{"compound": "the gas-phase dissociation AlH(nPr) → AlH + nPr", "method": "B2GP-PLYP-D3(BJ)//ωB97X-D3(BJ)", "remark": "not checked against measurements", "BDE at 0 K [eV]": 1.75}
{"compound": "a-SiO2 with an OH site density of 4.1 sites/nm²", "system": "reaction O-H* + Hf(NMe2)4 → O-Hf(NMe2)3* + HNMe2 (Hf(NMe2)4 = tetrakis(dimethylamido)hafnium) at a full inhibitor layer of pivalic acid (bound by tBuCOOH + OH* → C5H9O2* + H2O; 2.8 per nm²), 1.45 nm² cell", "method": "optB88-vdW//r2SCAN+rVV10", "remark": "not checked against measurements; an unconfirmed saddle; one patch of a glass that a learned potential made; the slab has a lower form", "transition-state energy relative to the separated reactants [eV]": -0.66, "surface reaction barrier starting from the adsorbed state [eV]": 0.48}
{"compound": "solid C8H22Cl2N2Si3 (SMILES C[Si](C)(C)N1CCN([Si](C)(C)C)[Si]1(Cl)Cl)", "system": "molecular crystal, space group Pbcn, 4 formula units per primitive cell", "method": "PBE0-D4//rev-vdW-DF2", "remark": "the same calculation in rev-vdW-DF2 missed its lab check on differences between like compounds", "electronic sublimation energy (no vibrational corrections) [kJ/mol]": 98.1, "Δ_subH at 298 K (approximated by static Δ_subE − 2RT) [kJ/mol]": 93.2, "D4 dispersion contribution to the static sublimation energy [kJ/mol]": 107.7}
{"compound": "amorphous In-Ga oxide (In:Ga = 1:1)", "system": "O atom (bonded to 3 In and 1 Ga; 3.60 Å from the defect) at an O vacancy holding two H (charge +2; as one H on metal and a hydroxyl; the missing O was bonded to 1 In and 2 Ga; nearest metals In at 2.0 Å, Ga at 2.2 Å, Ga at 2.2 Å, Ga at 3.2 Å and In at 3.3 Å)", "method": "LAK on r2SCAN geometries", "remark": "such values missed their lab check; a learned potential made the glass; the structure isn't a minimum in HSE06", "¹⁷O QCC (C_Q) [MHz]": 2.57}
{"compound": "nitrogen diffusion along the (11-21)[1-100] symmetric tilt grain boundary in hexagonal close-packed ruthenium", "method": "RPBE", "remark": "the same calculation in r2SCAN missed its lab check", "energy of substitutional N above the most favourable N configuration there [eV]": 0.82, "relative energy of interstitial N, referenced to the most stable N state there [eV]": 0.00}
{"compound": "interstitial H in amorphous Ga-Zn-O with an Ga/Zn atomic ratio of 5/1", "system": "174-atom sample no. 5", "method": "HSE06 (relaxed in HSE06)", "remark": "a learned potential made the glass; not checked against measurements; the RPA puts such levels lower in energy", "level depth EC − ε(+1/-1) with each charge at its own most stable site (charge -1 limited to the hydride form) [eV]": -0.07, "defect level +1/-1 below EC (positive = below the CBM), with each charge state at its minimum-energy site [eV]": 0.03}
{"compound": "beta-gallium(III) oxide", "system": "platinum at the gallium position, on the Ga site with 6 O neighbours at a mean 2.00 Å, net spin 0 μB at charge +1 and 1 μB at charge 0", "method": "HISS + one-dimensional multiphonon theory with HSE06 coupling", "remark": "the host also self-traps holes; such values missed their lab check badly, and real capture can be far faster", "direct multiphonon hole capture cross-section at 300 K, charge state 0 [cm²]": 1.3e-24}
{"compound": "silicon carbide (SiC)", "space_group": "P6_3mc, hexagonal", "system": "substitutional Si on the C site at the (4,2) single Shockley stacking fault on the (0001) plane, 6H polytype, Zhdanov numbers counted towards the Si face, charge 0", "method": "HSE06 on r2SCAN geometries", "remark": "not checked against measurements", "segregation energy at the site closest to the fault plane (negative = bound) [eV]": 0.000}
{"compound": "gas-phase reaction ZrCl3(NMe2) → ZrHCl3 + MeN=CH2", "method": "ωB97M(2)//PBE0-D3(BJ)", "remark": "not checked against measurements; the saddle lies below the separated products", "one-step enthalpy of the transition state relative to the reactants at 298 K [kJ/mol]": 188.5}
{"compound": "monoclinic HfO2(010) between TiN(001) electrodes with 3.7 more O per nm²", "system": "Ti on Hf's site (3.2 Å into the monoclinic HfO2(010) from the electrode's outer plane; nearest its centre are Ti at 0.0 Å, O at 1.8 Å and O at 1.9 Å) in a stack", "method": "PBEsol on r2SCAN geometries", "remark": "atoms' shifts narrowly missed their lab check; one small model of the interface", "defect-induced O 1s BE shift in the initial-state approximation (one atom, 3.3 Å from the defect center) [eV]": 0.05, "defect-induced Hf 4f BE shift in the initial-state approximation (one atom, 3.3 Å from the defect center) [eV]": 0.00, "defect-induced Ti 2p BE shift in the initial-state approximation (one atom, 3.4 Å from the defect center) [eV]": 0.06, "defect-induced Hf 4f BE shift in the initial-state approximation (one atom, 3.4 Å from the defect center) [eV]": 0.05, "defect-induced N 1s BE shift in the initial-state approximation (one atom, 3.4 Å from the defect center) [eV]": -0.14, "defect-induced Hf 4f BE shift in the initial-state approximation (one atom, 3.5 Å from the defect center) [eV]": -0.09}
{"compound": "Si2Cl6 on chlorine-terminated monoclinic HfO2(-111) with terminal and bridging Cl densities of 2.3 and 6.9 per nm²", "system": "coverage 0.76 per nm², intact", "method": "r2SCAN+rVV10", "E_def,surf [eV]": 0.00, "ΔE_def of the adsorbate [eV]": 0.08, "interaction energy of the deformed adsorbate and surface [eV]": -0.54, "nonlocal dispersion contribution to the adsorption energy [eV]": -0.41}
{"compound": "gas-phase elimination of atomic fluorine from MoF4Cl2⁺ yielding MoF3Cl2⁺", "method": "ωB97M-V//ωB97X-D3(BJ)", "remark": "not checked against measurements", "energy of dissociation at 0 K [eV]": 1.81}